Computed values

According to RPBE, the S-on-Ni substitutional defect at a CsCl-type NiAl Σ5 (210)[001] symmetric tilt CSL boundary (1.36 solute atoms per nm²) (remark: not checked against measurements) has a segregation energy from the same sort of site in bulk NiAl (negative if bound) (most stable site) of -1.23 eV.